Within PBEsol, GaAl3AsSb3 [Amm2] is found to have a bulk modulus of 56 GPa.
Within PET-OMAD-S (machine-learned potential), Zn4Bi2IBr [I-4] is found to have a bulk modulus of 29 GPa.
trigonal SrZrP₂O₈ [P-3] was studied in PBEsol, where its bulk modulus equals 70 GPa.
Within PET-OMat-S (machine-learned potential), Mo2VC2 [R-3m] is found to have a bulk modulus of 262 GPa.